crystal, system, method, remark, mean electron effective mass [m_e]
B1 strontium selenide, "+2.4% strain along the [001] axis, no transverse cell relaxation", PBEsol, doubtful, 0.38